V$_2$H [C2/m, no. 12], -1.5% biaxial strain in the (001) plane
functional: PBE
longest distance from H to its first shell of neighbours: 1.799 Å
strain normal to the (001) plane: 1.603 %

Ni$_{11}$Ge$_2$Te$_4$ [P4mm, no. 99], at 8 GPa
functional: r2SCAN+SOC
density of states within about 0.4 eV of the Fermi level: 0.637 states/eV per atom

Ca$_2$TaTiO$_6$ [Fm$\bar{3}$m, no. 225]
functional: PBE
volume: 12.4 Å³/atom

Pb2ZrSnO6 [Amm2], at 3 GPa
functional: PET-OMat-S (machine-learned potential)
volume: 14.3 Å³/atom